DFT results

1. hexagonal NbSi2 (space group P6_222), Ir in solid solution, rich limits set by the pure elements or spontaneous vacancies, ignoring other compounds: optB86b-vdW on r2SCAN geometries (remark: the same calculation in r2SCAN missed its lab check; this route is in doubt) equilibrium activation energy for diffusion by the Nb vacancy mechanism, relative to its most stable site (Nb-rich limit) 8.80 eV, equilibrium Ea for Nb-vacancy-assisted diffusion from the ground-state site, Si-rich 6.49 eV
2. hexagonal NbN (space group P-6m2), Ni in solid solution, rich limits set by the pure elements or spontaneous vacancies, ignoring other compounds: RPBE on r2SCAN geometries (remark: the same calculation in r2SCAN missed its lab check) equilibrium activation energy for diffusion by the Nb vacancy mechanism, relative to its most stable site (Nb-rich limit) 5.07 eV, equilibrium Ea for N-vacancy-assisted diffusion from the ground-state site, Nb-rich 4.83 eV, equilibrium Ea for Nb-vacancy-assisted diffusion from the ground-state site, N-rich 3.16 eV, equilibrium activation energy for diffusion by the N vacancy mechanism, relative to its most stable site (N-rich limit) 10.56 eV